Formula, Space group, System, Functional, Remark, V/N [Å³/atom]
tetragonal AlB4P4Sb, #82, -, DFT (PBEsol), -, 14
trigonal CsZnSbBr6, #149, -, PET-OMat-S (machine-learned potential), -, 41
cubic Mg-Ru-Pd-In compound MgRuPdIn, #216, -, r2SCAN+D3(BJ), -, 16
hexagonal francium scandium telluride FrScTe2, #194, -, MS0, -, 37
triclinic PSe2S3F, #1, -, DFT (LDA), doubtful: it relaxed to a cell whose proportions differ from the given one's by over 8%, 21
tetragonal Ti-Nb-Mo-Ga compound Ti3NbMoGa3, #99, -, hybrid DFT (HSE06), -, 16
cubic Ti-Os-Tl compound TiOsTl2, #216, -, LAK, -, 20
orthorhombic tin silicide SnSi11, #25, -, PET-OMAD-S (machine-learned potential), -, 21
trigonal Sr-Mg-Au-In compound SrMgAu2In2, #164, -, HSEsol, -, 24
tetragonal ordered Mg0.75Cd0.125Zn0.125O, #123, -, DFT (PBEsol), -, 10
hexagonal ordered SrAgP0.5As0.5, #187, at 3 GPa, r2SCAN+D4, -, 23
1T-ZrTe2, P-3m1, -, rVV10, -, 31
rhombohedral La-Pd-Ga-Zn compound LaPdGaZn, #160, -, PET-OMAD-S (machine-learned potential), -, 20
FeSi, Pm-3m, +2% biaxial strain in the (111) plane, rev-vdW-DF2, -, 11
Mg3Cu3S4Te2, P3m1, at 2 GPa, MS-PBEl, -, 22
tetragonal calcium gold copper silicide CaAuCuSi2, #119, -, DFT (r2SCAN), -, 17